First-principles data

crystal  symmetry  case  method  remark  result
the gas-phase dissociative electron attachment e⁻ + SnMe2(NMe2) → SnMe(NMe2)⁻ + CH3  -  -  CCSD(T)//ωB97X-D3(BJ)  not checked against measurements  thermochemical threshold energy at 0 K 0.72 eV
diamond (C)  -  Mg(C)-V(C), charge -1, spin 3/2, about C2h symmetry, nucleus: C with 4 C at 1.53 to 1.55 Å, 2.41 Å from the atom with the most spin, mean of 4 alike, the lower in isotropic coupling's size of 2 such  DD-PBE0 on HSE06 geometries  the ground state is unsure  isotropic ¹³C hyperfine coupling a 6.45 MHz; axial ¹³C hyperfine coupling b (A∥ = a + 2b) 1.22 MHz; net spin on the atom (in its Voronoi cell) 0.025 electrons
aqueous wet-etch step in which water, with help from H3PO4, breaks the Si-O bond of the low-k OSG model Si(CH3)3-OH  -  3 further explicit waters, etchant at 1 mol/L, associative path  LC-ωPBE-D3(BJ)/SMD//B3LYP-D4  this method missed its lab check  Gibbs energy of the reactant complex relative to the separated reactants (25 °C) 22.6 kJ/mol; Gibbs energy of the first transition state relative to the separated reactants (Si-O forms and H transfer, 25 °C) 78.4 kJ/mol; Gibbs energy of the intermediate relative to the separated reactants (adduct, 25 °C) 78.2 kJ/mol; Gibbs energy of the product complex relative to the separated reactants (25 °C) 9.7 kJ/mol
dissociation step *Al(CH3)3F → *Al(CH3)2F + *CH3 on the (111) facet of Pt  -  -  harmonic transition-state theory on r2SCAN+rVV10//rev-vdW-DF2  the same calculation in rev-vdW-DF2 missed its lab check on barriers; a bond is so stretched that an adsorbate may be little more than its pieces  log10 of the forward rate constant in s⁻¹ (200 °C) 11.0; log10 of the forward rate constant in s⁻¹ (300 °C) 11.2; log10 of the forward rate constant in s⁻¹ (400 °C) 11.4; log10 of the backward rate constant in s⁻¹ (300 °C, per site at unit coverages) 4.9
wurtzite GaN  -  Sc(Ga)-V(Ga), charge -1, spin 1, about Cs symmetry, nucleus: Ga with 4 N at 1.85 to 1.98 Å, 3.31 Å from the atom with the most spin, mean of 2 alike  PBEsol on HSE06 geometries  the isotropic part lacks core polarization  isotropic ⁶⁹Ga hyperfine coupling a -10.9 MHz; axial ⁶⁹Ga hyperfine coupling b (A∥ = a + 2b) -0.46 MHz
the aqueous cleavage of the Si-O bond of Si(OH)3-OGe(OH)3 (a cluster model of SiGe's oxide) by two HF  -  3 further explicit waters, etchant at 1 mol/L, its parts already together, associative path  ωB97M-V/SMD//B3LYP-D4  this method missed its lab check; the change with temperature is unreliable; a lower path may exist  Gibbs energy barrier at 80 °C (largest rise from the reactants or any minimum reached first) 64.0 kJ/mol; log10 of the Eyring rate per bond in s⁻¹ (80 °C, 1 mol/L of preassociated etchant) 3.4
monoclinic ZrO2  P21/c  Se on O's site, charge +1, spin 1/2, on the O site with 3 Zr at a mean 2.09 Å, about C1 symmetry, nucleus: Zr with 6 O at 2.03 to 2.25 Å and 1 Se at 2.95 Å, 2.95 Å from the atom with the most spin  r2SCAN on HSE06 geometries  this charge is never the stable one; the isotropic part is numerically unsure by about 3 MHz; the isotropic part lacks core polarization; in a test radical the isotropic part was over 25% off the all-electron value  isotropic ⁹¹Zr hyperfine coupling a -5.38 MHz
amorphous In-Ga-Zn oxide (In:Ga:Zn = 4:1:1)  -  O atom (bonded to 4 In; 3.07 Å from the defect) at an O vacancy with one H 4.2 Å away (charge -1; as H on metal; the missing O was bonded to 1 In and 2 Ga; the metals nearest to the vacant site are Zn at 1.7 Å, In at 1.8 Å, In at 2.3 Å, In at 2.4 Å and Ga at 3.5 Å)  HSE06 on r2SCAN geometries  such values missed their lab check; a learned potential made the glass; metals trap two of the electrons, and in HSE06 such forms are almost never as stable as charge +1  quadrupole coupling C_Q of ¹⁷O -2.03 MHz
Re_Ru substitutional defect in amorphous Ru50Ti50  -  mean over sites  r2SCAN  this method missed its lab check; a learned potential made the glass; sites were chosen for an easy hop of the host's atom  activation energy of the vacancy hop relative to Ru's own (barrier difference less binding) 0.02 eV
surface step SiH3CH3(ads) → CH3(ads) + SiH3(ads) on Ni/Si-terminated NiSi(111) with a preadsorbed CH2CHCH2 coverage of 1.7 nm⁻²  -  1.16 nm² cell  RPBE//rev-vdW-DF2  the clean surface was searched harder than the layer; it binds differently on the clean surface  energy of the transition state less that on the clean surface, both relative to the gas -0.14 eV
amorphous 5:1:6 indium-gallium-zinc oxide  -  O atom (neighbours In at 2.08 Å (which has 5 O), In at 2.21 Å (5 O), Zn at 2.22 Å (6 O), In at 2.40 Å (5 O)), defect-free, quenched sample 7  LAK ΔSCF on r2SCAN geometries  not checked against measurements; a learned potential made the glass  core-level O 1s binding-energy shift (relative to its element's mean in the defect-free film) -0.16 eV
amorphous In-Zn oxide (In:Zn = 1:5)  -  O atom (bonded to 1 In and 3 Zn; 2.20 Å from the defect) at interstitial H (charge +1; as a hydroxyl; nearest metals In at 2.5 Å, Zn at 2.5 Å, Zn at 2.6 Å, Zn at 2.8 Å and Zn at 2.8 Å)  r2SCAN  not checked against measurements; a learned potential made the glass; includes a lasting rearrangement of the glass; without the cell's charged background, about 0.2 eV higher per unit of positive charge; with the core hole its sign may differ  initial-state O 1s binding-energy shift (relative to its element's mean in the defect-free film) -0.20 eV; initial-state O 1s binding-energy shift (relative to the same atom without the defect) -0.07 eV